{"formula": "Cu2GeLaSn", "sg": "No. 107", "xc": "AM05", "formation enthalpy [eV atom⁻¹]": -0.52}
{"formula": "3R-gallium selenide", "case": "+1.5% [11-20]/[1-100] shear strain", "xc": "r2SCAN+D3(BJ)", "remark": "without LO-TO splitting", "ω_max(Γ) [cm^-1]": 310, "measured": "unstrained GaSe (γ, R3m): highest zone-centre phonon 307.4 cm⁻¹ (single crystal, 298 K, A1 mode, Raman scattering)"}